Calculated properties

LaBi2RuO6 [R3, rhombohedral] by SCAN → electronic density of states near the Fermi level (within about 0.2 eV) 0.374 states/eV per atom, spin polarization near the Fermi level -99.97 %, highest spin magnetic moment among all atomic sites 0.795 μ_B
Fe5Mo3 [Im-3m, cubic], +3.6% biaxial strain in the (111) plane, other dimensions held by GGA-PBE → electronic density of states near the Fermi level (within about 0.2 eV) 1.107 states/eV per atom, spin polarization near the Fermi level 39.89 %, highest spin magnetic moment among all atomic sites 2.616 μ_B, energy relative to the unstrained structure 43.75 meV/atom, average of the two in-plane principal stresses (tension taken as positive) 13.59 GPa
Sr2MgBiO6 [Fm-3m, cubic] by GGA-PBE → electronic density of states near the Fermi level (within about 0.2 eV) 0.598 states/eV per atom, G_VRH 52.33 GPa, VRH-averaged elastic modulus E 134.5 GPa, elastic stiffness constant C11 196.7 GPa, elastic stiffness constant C12 57.90 GPa, elastic stiffness constant C44 43.26 GPa
ordered CdS0.8Se0.2 [I4/mmm, tetragonal] by PW91 (remark: doubtful) → electronic density of states near the Fermi level (within about 0.2 eV) 0.058 states/eV per atom